Computed values

Compound; Space group; Method; Work function Φ [eV]
Hf3GaC(011) slab; #63; r²SCAN; 3.73
PrAgAl2(01-18) slab; #166; r²SCAN; 3.59
HgIn4Te3(10-1) slab; #13; r²SCAN; 4.30
YGa6(201) slab; #125; r²SCAN; 4.22